Computed values

PtAu (R-3m), (0001) surface
functional: PET-MAD (on structures that it relaxed, not DFT)
activation energy for dissociative chemisorption of H₂O(g) (ML potential energies and geometries): 0.61 eV
MLIP activation barrier Ea for dissociation of adsorbed H₂O at MLIP-optimized geometries: 0.94 eV

IrMgP(112) slab (#62)
functional: PET-MAD (on structures that it relaxed, not DFT)
activation energy for dissociative chemisorption of H₂O(g) (ML potential energies and geometries): 0.00 eV
MLIP activation barrier Ea for dissociation of adsorbed H₂O at MLIP-optimized geometries: 0.53 eV

CuMgP(210) slab (#62)
functional: PET-MAD (on structures that it relaxed, not DFT)
activation energy for dissociative chemisorption of H₂O(g) (ML potential energies and geometries): 0.00 eV
MLIP activation barrier Ea for dissociation of adsorbed H₂O at MLIP-optimized geometries: 0.53 eV

Ta₃TiB₄(001) slab (#38)
functional: PET-MAD (on structures that it relaxed, not DFT)
activation energy for dissociative chemisorption of H₂O(g) (ML potential energies and geometries): 0.00 eV
MLIP activation barrier Ea for dissociation of adsorbed H₂O at MLIP-optimized geometries: 0.36 eV